DFT results

With r2SCAN, we obtain for LaDyAl$_2$O$_6$ (space group R32) an energy of formation of -3.61 eV/atom.